Calculated properties

formula & space group & theory & remark & result \\
\hline
LaCaI$_5$ & Cmcm, orthorhombic & r2SCAN & - & electronic permittivity by r2SCAN 4.18 \\
R$\bar{3}$m AgScO$_2$(0001) on P6$_3$/mmc WSe$_2$(0001) & - & r2SCAN+rVV10 & - & work of separation 0.849 J/m²; shortest distance across 2.47 Å; interface dipole -0.00279 eV \\
P6$_3$/mmc C(0001) on C2/m MgV$_2$O$_6$(001) & - & r2SCAN+rVV10 & - & shortest distance across 3.09 Å; interface dipole -0.323 eV \\
MgI$_2$/ZrSeS bilayer & - & HSE06 with r2SCAN's spin-orbit shift & - & theoretical lower sheet's gap 1.38 eV; theoretical upper sheet's gap 4.25 eV \\
MoTe$_2$ monolayer in contact with In(101) & - & r2SCAN+rVV10 & - & unrelaxed work of separation 0.433 J/m²; spacing 3.40 Å; work function of the contact 3.92 eV; change of vacuum level on adding the sheet 0.152 eV \\
Pm$\bar{3}$m Ni$_3$Si(110) on Fm$\bar{3}$m Al(110), lattice match 2 & - & r2SCAN+rVV10 & - & work of separation 4.78 J/m²; shortest distance across 2.33 Å; contact potential 0.267 eV \\
I4/mmm MoSi$_2$(001) on R$\bar{3}$m BaTiF$_6$(10$\bar{1}$0) & - & r2SCAN+rVV10 & this method failed a lab check: work of separation & work of separation 0.321 J/m² \\
Sn/AlAs(110) metal-semiconductor junction & - & r2SCAN & - & interface energy 0.661 J/m² \\
Pt$_3$Ca$_2$O$_8$ & R$\bar{3}$m, rhombohedral & G₀W₀@r2SCAN, before the exciton & - & theoretical band gap by G0W0, before the exciton 3.07 eV \\
I4/mmm In(001) on Fm$\bar{3}$m ThSe(100) & - & r2SCAN+rVV10 & - & work of separation 1.09 J/m²; shortest distance across 3.35 Å; contact potential 1.40 eV \\
P$\bar{3}$m1 Ge$_2$Sb$_2$Te$_5$(0001) on P$\bar{3}$m1 CaZn$_2$As$_2$(0001) & - & r2SCAN+rVV10 & - & work of separation 0.476 J/m²; shortest distance across 2.86 Å; interface dipole -0.539 eV \\
AgEuCaSi$_3$ (110) & Fmmm, orthorhombic & r2SCAN & - & surface energy 0.98 J/m² \\
copper containing dissolved germanium & - & r2SCAN & - & slope of the stacking-fault energy -5.45 mJ/m² per at.%; stacking-fault energy of the pure metal 51.1 mJ/m²; volume added per dissolved atom 3.68 Å³ \\
Fm$\bar{3}$m SnF$_3$(111) on R$\bar{3}$m Ba$_3$Nb$_2$O$_8$(0001) & - & r2SCAN+rVV10 & - & work of separation 1.30 J/m²; shortest distance across 2.14 Å; interface dipole 2.73 eV \\
P2$_1$3 OsSi(110)/F$\bar{4}$3m AlP(110) & - & r2SCAN+rVV10 with HSE06 band edges & - & valence offset (film less substrate) 1.67 eV; conduction offset (film less substrate) 0.197 eV \\
P4$_1$32 Nb$_3$Al$_2$C(100) on R$\bar{3}$c AlF$_3$(01$\bar{1}$2) & - & r2SCAN+rVV10 & - & shortest distance across 2.04 Å; interface dipole -2.30 eV \\
Pm$\bar{3}$m BaMoO$_3$(110) contact on P2$_1$/c HfO$_2$(10$\bar{1}$), lattice match 2 & - & r2SCAN+rVV10 with HSE06 band edges & this method failed a lab check: a barrier's change between two metals on one substrate & electron barrier 1.14 eV; hole barrier 4.53 eV \\
Ge/Si0.84375Ge0.15625 on Si0.1875Ge0.8125(110) & - & HSE06 + SOC & - & electron barrier from the first layer into the second -0.351 eV; hole barrier from the first layer into the second 0.576 eV; theoretical first layer's gap 0.662 eV; theoretical second layer's gap 0.887 eV \\
BiITe/HgI$_2$ bilayer & - & r2SCAN+rVV10 & - & binding energy 9.21 meV/Å²; spacing 3.70 Å; interface dipole -0.0325 eV \\
Amm2 BaTiO$_3$(100) on F$\bar{4}$3m DyNiSb(100) & - & r2SCAN+rVV10 & - & work of separation 1.67 J/m²; shortest distance across 1.80 Å; interface dipole 0.226 eV \\
stack with a mixed oxide of magnesium (75%) and vanadium (25%) between amorphous SiO$_2$ and amorphous HfO$_2$ & - & r2SCAN & a learned potential made the glass & threshold shift -0.298 V; added thickness 2.01 Å; energy per cation from its crystalline oxide -0.011 eV \\
P4$_2$/mnm MgF$_2$(110)/P4$_2$/mnm MgH$_2$(110) & - & r2SCAN+rVV10 with HSE06 band edges & - & valence offset (film less substrate) -3.95 eV; conduction offset (film less substrate) 0.801 eV \\
Ga$_{0.875}$Al$_{0.125}$As/Al$_{0.9375}$Ga$_{0.0625}$As$_{0.6875}$P$_{0.3125}$, coherently strained to (001)-oriented GaAs & - & HSE06 + SOC & - & electron barrier from the first layer into the second -0.0864 eV; hole barrier from the first layer into the second 0.571 eV; theoretical first layer's gap 1.44 eV; theoretical second layer's gap 1.92 eV \\
Al(001) on CaF2(110) (fluorite structure) & - & r2SCAN+rVV10 with HSE06 band edges & - & electron barrier 3.22 eV \\
P6$_3$/mmc Na$_3$As(0001) on R$\bar{3}$m Ba$_3$P$_2$O$_8$(0001) & - & r2SCAN+rVV10 & - & work of separation 0.684 J/m²; shortest distance across 2.26 Å; interface dipole 1.45 eV \\
GeSe monolayer in contact with NbC(100) & - & r2SCAN+rVV10 & - & unrelaxed work of separation 0.801 J/m²; spacing 2.97 Å; work function of the contact 3.70 eV; change of vacuum level on adding the sheet 0.220 eV \\
CoAl(110) on MgO(001) (rock salt structure) & - & r2SCAN+rVV10 & - & spacing 2.62 Å \\
Fm-3m Al(111) on P6/mmm LaGa2(0001) & - & r2SCAN+rVV10 & - & work of separation 2.14 J/m²; shortest distance across 3.09 Å; contact potential 0.669 eV \\
Zn$_4$ScLi$_2$ & I4/mmm, tetragonal & r2SCAN & - & density 4.98 g/cm³; energy above competing phases 31 meV/atom; cohesive energy 2.13 eV/atom; states at Fermi level 0.36 per eV per atom \\
Pm$\bar{3}$m YMg(110) on R$\bar{3}$m Sb$_2$Te$_3$(0001) & - & r2SCAN+rVV10 & this method failed a lab check: work of separation & work of separation 1.67 J/m² \\
Cmcm FeAl$_6$(001) on C222$_1$ Y$_3$TaO$_7$(110) & - & r2SCAN+rVV10 & - & shortest distance across 1.79 Å; interface dipole 1.87 eV \\
Pd$_3$Pt/a-SiO$_2$ interface & - & r2SCAN & a learned potential made the glass & effective work function 4.79 eV; work function of the parted electrode 4.95 eV; unrelaxed work of separation 0.402 J/m² \\